DFT results

formula	space group	theory	highest spin moment of any atom [Bohr magnetons]
tetragonal Rb2LiDyBr6	P4/mmm	DFT-PBEsol	4.799